Computed values

LAK on r2SCAN geometries gives an In atom (bonded to 5 O; 3.35 Å from the defect) at an O vacancy holding one H (charge -1; as H on metal; the missing O was bonded to 1 In, 1 Ga and 2 Zn; nearest metals Zn at 1.9 Å, Ga at 1.9 Å, In at 2.3 Å, Zn at 2.4 Å and Ga at 3.5 Å) in InGaZnO₄ (amorphous, low density, 5.53 g/cm³) (remark: such values missed their lab check, which had only other elements; a learned potential made the glass; it may ionize in a larger cell; metals trap two of the electrons, and in HSE06 such forms are almost never as stable as charge +1) a ¹¹⁵In C_Q of -94 MHz.